Task: estimate the r2SCAN on r2SCAN+rVV10 geometries result for a (001) slab in vacuum with 6 cation layers cleaved from bulk θ-Al2O3 (space group C2/m) (indices based on a 11.8 × 2.9 × 5.6 Å unit cell, 2×1 supercell, coverage of 5 H2O per 34 Å² on each side) (remark: not checked against measurements).
Answer: energy relative to the bulk α (corundum, R-3c) phase and free H2O at 0 K -145.9 meV per cation and energy of the crystal that it was cut from relative to the bulk α (corundum, R-3c) phase 54.6 meV per cation